According to HSE, a TaRh(100) slab (Pmma) (20.4-Å-thick slab) has a density of states within about 0.2 eV of the Fermi energy of 0.560 states/eV per atom. According to r²SCAN, LaIr<sub>2</sub>B<sub>2</sub>C (I4/mmm) has a density of states within about 0.2 eV of the Fermi energy of 0.384 states/eV per atom.